First-principles data

Formula & Symmetry & Case & Theory & Remark & Result \\
\hline
Pt3Au2Ag & Amm2 & neutral B interstitial, 36-atom cell & revPBE & - & mean density of states in a window of roughly ±0.4 eV centred on E$_F$ 0.456 states/eV per atom \\
BeFeNiSi & #216 & - & DFT (PBEsol) & - & mean density of states in a window of roughly ±0.4 eV centred on E$_F$ 0.457 states/eV per atom \\
Fe$_2$Ni & #164 & Pt substitutional on Ni (PtNi), substituted fraction x = 1/9 & DFT (PBEsol) & - & mean density of states in a window of roughly ±0.4 eV centred on E$_F$ 1.261 states/eV per atom; spin polarization around the Fermi energy -36.96 %; total spin magnetic moment of the cell 49.72 μ_B; maximum spin magnetic moment on a single atom 2.436 μ_B \\
Li$_7$Sn$_2$ & #65 & In substitutional on Sn (InSn) (next to 14 Li), substituted fraction x = 1/8 & DFT (PBE) & - & mean density of states in a window of roughly ±0.4 eV centred on E$_F$ 0.205 states/eV per atom \\
RuIrCu$_6$Al$_8$ & #65 & - & DFT (PBE) & - & mean density of states in a window of roughly ±0.4 eV centred on E$_F$ 0.296 states/eV per atom \\
Rh$_2$Bi & #225 & neutral vacancy on the Rh sublattice (VRh), 24 atoms per supercell & DFT (r2SCAN) & - & mean density of states in a window of roughly ±0.4 eV centred on E$_F$ 0.488 states/eV per atom \\
2H-TaS$_2$ & #194 & - & DFT (PBEsol) & doubtful & mean density of states in a window of roughly ±0.4 eV centred on E$_F$ 0.621 states/eV per atom \\
CaIn$_2$Si$_2$ & #99 & Pb substitutional on In (PbIn) (site 1 of 2), x_Pb = 25% & DFT (LDA) & - & mean density of states in a window of roughly ±0.4 eV centred on E$_F$ 0.227 states/eV per atom \\
Mo2GaC MAX phase & P63/mmc & W substituting for Mo, 6.25% W & DFT (PBEsol) & - & mean density of states in a window of roughly ±0.4 eV centred on E$_F$ 0.576 states/eV per atom \\
MgCu4Sn & F-43m & - & PW91 & - & mean density of states in a window of roughly ±0.4 eV centred on E$_F$ 0.190 states/eV per atom \\
NaSn$_2$ & #12 & - & DFT (PBE) & - & mean density of states in a window of roughly ±0.4 eV centred on E$_F$ 0.181 states/eV per atom \\
CdPd$_5$Au$_3$In$_3$Sn$_3$ & #8 & two solute atoms near each other & DFT (r2SCAN) & - & mean density of states in a window of roughly ±0.4 eV centred on E$_F$ 0.315 states/eV per atom \\